Calculated properties

Compound & Space group & Method & Lattice parameter along the a axis [Å] & Unit-cell edge length c [Å] & ρ$_{calc}$ [g cm⁻³] & Mean nearest-neighbour distance [Å] & Minimum atomic pair distance r$_{min}$ [Å] \\
\hline
AlRu$_2$Ta & #123 & GGA-PBEsol & 3.088 & 6.044 & 11.82 & 2.647 & 2.639 \\